the aqueous conversion of [Zn(C2H8N2)2(H2O)2]²⁺ (octahedral, singlet, ligand bound by 4 amine N) to [Zn(C2H8N2)2(H2O)]²⁺ (trigonal bipyramidal, singlet, ligand bound by 4 amine N), balanced by liquid water; ligand, in any protonation state: ethylenediamine | LC-ωPBE-D3(BJ)/SMD//B3LYP-D4 with no outer waters (remark: not checked against measurements) | standard free energy change ΔG° at 25 °C -8.4 kJ mol⁻¹
aqueous conversion of [NbO(O2)2(H2O)2]⁻ (roughly pentagonal bipyramidal, singlet, ligand bound by 4 O) to [Nb(O2)2(OH)2]⁻ (pentagonal pyramidal, singlet, ligand bound by 4 O), balanced by liquid water; ligand, in any protonation state: peroxide | ωB97M-V/SMD//B3LYP-D4 with no outer waters (remark: not checked against measurements) | standard free energy change ΔG° at 25 °C -6.1 kJ mol⁻¹
the aqueous conversion of [Zn(C6H5N3)(H2O)5]²⁺ (octahedral, singlet, ligand bound by 1 ring N, protonated at ring N) to [Zn(C6H5N3)(H2O)4]²⁺ (trigonal bipyramidal, singlet, ligand bound by 1 ring N, protonated at ring N), balanced by liquid water; ligand, in any protonation state: benzotriazole | PBE0-D3(BJ)/SMD//B3LYP-D4 with no outer waters (remark: not checked against measurements) | standard free energy change ΔG° at 25 °C 7.0 kJ mol⁻¹
aqueous conversion of [CoF2(OH)(H2O)3] (octahedral, singlet) to [CoF2(OH)(H2O)3] (octahedral, quintet) | ωB97M-V/SMD//B3LYP-D4 with no outer waters (remark: not checked against measurements; a closed shell was kept, though an open one is lower) | standard free energy change ΔG° at 25 °C -4.2 kJ mol⁻¹